First-principles data

Ca3Cu2O5 (Immm, orthorhombic) was studied in HSE06, where its calculated electronic band gap equals 3.05 eV.
Within HSE06, FrAu (Cmcm) is found to have a calculated electronic band gap of 0.00 eV.
ZrH2I2Br2 (C2/m) was studied in HSE06, where its calculated electronic band gap equals 1.95 eV.
K5CrO4F2 (Amm2, orthorhombic) was studied in HSE06, where its calculated electronic band gap equals 2.45 eV.
Within HSE06, Mg6MnS8 (Fm-3m, cubic) is found to have a calculated electronic band gap of 1.34 eV.
PbIn2PuO8 (Cmmm, orthorhombic) was studied in HSE06, where its calculated electronic band gap equals 1.90 eV.
Within r2SCAN, La2Pt6Sb (C2/m) is found to have a calculated electronic band gap of 0.00 eV.
Ag3BiF8 (P2, monoclinic) was studied in HSE06, where its calculated electronic band gap equals 0.57 eV.
Within HSE06, Sr2CaAl2P4 (C2/m, monoclinic) is found to have a calculated electronic band gap of 1.02 eV.
Within r2SCAN, NaCaTlPb (F-43m) is found to have a calculated electronic band gap of 0.00 eV.
Within r²SCAN+rVV10, SrSnBr4 (P2/m, monoclinic) is found to have a calculated electronic band gap of 2.82 eV.
NdSmGeI2 (P3m1) was studied in r²SCAN+rVV10 (remark: 4f levels left out), where its calculated electronic band gap equals 0.24 eV.
Within r2SCAN, La2Pd3CuGa4 (P-4m2, tetragonal) is found to have a calculated electronic band gap of 0.00 eV.
Within r²SCAN+rVV10, C17H12BrNO (P-1, triclinic) is found to have a calculated electronic band gap of 2.85 eV.
Within r²SCAN+rVV10, Cs2PbCd2Te4 (C2/m, monoclinic) is found to have a calculated electronic band gap of 1.49 eV.
Within HSE06, Tl2Ti4O9 (C2/m, monoclinic) is found to have a calculated electronic band gap of 3.95 eV.